{"formula": "Ta3Li2N5", "sg": "C2/m, #12", "case": "Nb incorporated on the Ta sublattice (Nb_Ta) (site 2 of 3), Nb doping level: 16.7%", "xc": "r2SCAN+SOC", "DOS near EF (about ±0.4 eV) [states/eV per atom]": 0.149}
{"formula": "Zr6CN4O", "sg": "C2, #5", "xc": "HISS", "DOS near EF (about ±0.4 eV) [states/eV per atom]": 0.221, "mixing enthalpy with respect to C2/m Zr6C5O and C2/m Zr6N5O [meV/atom]": -33.79}
{"formula": "Ga4Pt6CaSr", "sg": "P6/mmm, #191", "xc": "r2SCAN meta-GGA", "remark": "doubtful", "DOS near EF (about ±0.4 eV) [states/eV per atom]": 0.231}
{"formula": "PdTe2", "sg": "Pnma, #62", "case": "neutral Te vacancy defect (Vac_Te) (site 2 of 2), 24-atom supercell", "xc": "DFT (PBEsol)", "DOS near EF (about ±0.4 eV) [states/eV per atom]": 0.488}
{"formula": "BaIrO2", "sg": "Cmcm", "xc": "vdW-DF-cx", "DOS near EF (about ±0.4 eV) [states/eV per atom]": 0.335}
{"formula": "Ti4MoC5", "sg": "R-3m", "case": "Sc substituting for Ti (site 1 of 2), 1 in 16", "xc": "HSE06 hybrid DFT", "DOS near EF (about ±0.4 eV) [states/eV per atom]": 0.159}
{"formula": "Ti6C2O", "sg": "P4_2/mnm, #136", "xc": "rMS-RPBEl", "DOS near EF (about ±0.4 eV) [states/eV per atom]": 0.539}
{"formula": "Ru3CoV4", "sg": "Im-3m, #229", "xc": "r2SCAN meta-GGA", "DOS near EF (about ±0.4 eV) [states/eV per atom]": 0.923, "spin polarisation in the vicinity of the Fermi level [%]": 56.72, "largest on-site spin moment [Bohr magnetons]": 1.598}